Calculations on NaCaSbO<sub>4</sub>(011) (P2<sub>1</sub>/c) with r²SCAN yield a surface energy γ of 0.86 J/m². With r²SCAN, we obtain for TlSr<sub>4</sub>O<sub>5</sub> (I4/m) a volume per atom of 17.0 A^3/atom. With r²SCAN, we obtain for CdInGaGeN<sub>4</sub> (I-4) a volume per atom of 13.2 A^3/atom. Calculations on the (10-10) surface of Al2Se3 (P61) with r²SCAN yield an ionisation energy of 6.01 eV. Calculations on Tl<sub>2</sub>TiO<sub>3</sub> (P2<sub>1</sub>/m) with r²SCAN yield a volume per atom of 20.0 A^3/atom. With band alignment in G0W0 (on r²SCAN's bands), we obtain for Si<sub>2</sub>Se<sub>3</sub>S(100) (P2<sub>1</sub>) a G0W0 ionization potential of the most stable surface of 7.31 eV and an EA (G0W0) of 3.15 eV. Calculations on the (100) surface of HgRhSiO4(OH) (Pnma) with GGA-PBEsol (remark: may be polar) yield a surface energy γ of 0.76 J/m². With r²SCAN+rVV10, we obtain for MoGa6Al7Sb6As7O (P1) a volume per atom of 24.6 A^3/atom. With r²SCAN, we obtain for Ni2In-type dicobalt germanide a largest atomic magnetic moment of 1.57 μ_B, a μ<sub>0M</sub> of 0.00 T, a magnitude of the spin polarisation of the Fermi-level density of states of 0.00 % and an E(lowest non-FM order) − E(FM) of -40 meV per magnetic atom. Calculations on Sb4TeSe5 (P21/c) with G0W0@r²SCAN (with r²SCAN's spin-orbit coupling added) yield a theoretical lowest direct G₀W₀ quasiparticle gap including SOC of 1.13 eV and a lowest direct bandgap relative to the fundamental bandgap (one-shot GW with spin-orbit interaction) of 0.02 eV. Calculations on Hf<sub>3</sub>Ti<sub>9</sub>Sn<sub>3</sub>C<sub>8</sub>As<sub>3</sub> (Pm) with r²SCAN yield a formation enthalpy of -0.84 eV/atom. Calculations on GaSnTaO<sub>6</sub> (P4<sub>2</sub>nm) with HSE yield a theoretical minimum direct energy gap of 3.95 eV, a density of 7.66 g cm⁻³ and an energy relative to the most stable decomposition products of 36 meV per atom. With r²SCAN+U, we obtain for Mg4NiO5 (Ama2) an energy relative to the most stable decomposition products of 74 meV per atom. Calculations on CsLiSnS3 (P-1) with r²SCAN+rVV10 yield a net magnetic moment μ of 0.00 Bohr magnetons per atom. Calculations on TbNiIn(11-21) (P-62m) (spin polarisation off) with r²SCAN yield a surface energy γ of 1.20 J/m². Calculations on MnAl<sub>7</sub>Nb<sub>8</sub>O<sub>31</sub>F (Pm) with HSE yield a theoretical electronic band gap of 2.86 eV. With r²SCAN+rVV10, we obtain for GaAsO4 (P21/c) a density of 4.90 g cm⁻³, an energy relative to the most stable decomposition products of 30 meV per atom and an energy of cohesion of 4.59 eV/atom. As measured, GaAsO4 (hexagonal, P3121) has a density of 4.2 g/cm³ (calculated from X-ray cell). With HSE, we obtain for NaCaAsO<sub>4</sub> (Cmcm) a theoretical electronic band gap of 5.53 eV. With r²SCAN+rVV10, we obtain for (H<sub>3</sub>O)Cd(HCl)BrClF (C2/m) a bulk modulus B<sub>0</sub> of 19 GPa. With r²SCAN+U, we obtain for Tl<sub>2</sub>Mo<sub>3</sub>O<sub>12</sub> (R-3) a net magnetic moment μ of 0.00 Bohr magnetons per atom. Calculations on NiPt<sub>3</sub>Al<sub>4</sub> (R3) with r²SCAN yield a net magnetic moment μ of 0.00 Bohr magnetons per atom. With HSE, we obtain for PoO(TeO<sub>3</sub>) (C2/c) a theoretical electronic band gap of 3.75 eV. Calculations on Ag7MnO12 (F-43m) with r²SCAN yield a shear modulus μ of 39 GPa and an elastic modulus (E) of 107 GPa. Calculations on trirutile-type magnesium ditantalate with r²SCAN yield a density of 7.81 g cm⁻³, an energy relative to the most stable decomposition products of 6 meV per atom and an energy of cohesion of 6.99 eV/atom.